DFT results

With the RPA on formation and cohesion (on r2SCAN's orbitals), we obtain for TiW4SiB2 (space group No. 140) a RPA cohesive energy of 7.19 eV/atom.

With PBEsol+DMFT at 600 K with a fixed double counting, paramagnetic, we obtain for Co2Ni4Ge3 (space group Pnma) (double counting: fixed, bands: pbesol, kelvin: 600) a DMFT spectral gap in the paramagnetic state of 0.0 eV, a m*/m_DFT from DMFT of 1.58, a γ per formula unit (DMFT) of 21.8 mJ/(mol K²), a largest PM-state long-lived site magnetic moment along one axis calculated with DMFT of 0.37 Bohr magnetons and a maximum root-mean-square z component of the instantaneous local moment in DMFT of 1.45 Bohr magnetons.

Calculations on B6As (space group No. 53) with r2SCAN+rVV10 yield a ΔE_f of -0.04 eV/atom.

With r2SCAN+rVV10, we obtain for GdBi3O6 (space group No. 8) (remark: the magnetic order is undecided) a maximum on-site magnetic moment of 6.86 Bohr magnetons, a magnetisation μ_0M of 0.00 T and an energetic preference for ferromagnetism over the lowest-lying alternative ordering of 0.0 meV per magnetic atom.